Computed values

According to r2SCAN, Y2Ir3AuGa4 in P-4m2, tetragonal has a Ga 4s orbital occupancy per atom of 1.1, a band center ε_4s − E_F of occupied Ga states of -7.28 eV, a Ga 4p orbital occupancy per atom of 2.2 and a band center ε_4p − E_F of occupied Ga states of -3.73 eV.

According to r2SCAN, Nb2Co3Ru3 in Pmmm, orthorhombic has a total magnetic moment per atom of 0.00 μ_B/atom.

According to r2SCAN+rVV10, Cu(NH3)2Br in C2/c has a 11 component of the elastic stiffness tensor in Voigt notation of 27.4 GPa, a 12 component of the elastic stiffness tensor in Voigt notation of 14.5 GPa, a 13 component of the elastic stiffness tensor in Voigt notation of 11.0 GPa, a 22 component of the elastic stiffness tensor in Voigt notation of 24.4 GPa, a 23 component of the elastic stiffness tensor in Voigt notation of 11.5 GPa and a 33 component of the elastic stiffness tensor in Voigt notation of 30.2 GPa.

According to r2SCAN+rVV10 shifted to the HSE06 gap, CaCd2Sb2 in P-3m1, trigonal has an ordinary-ray index of refraction at a wavelength of 589 nm of 4.43 and a refractive index along the c axis at 589 nm of 4.54.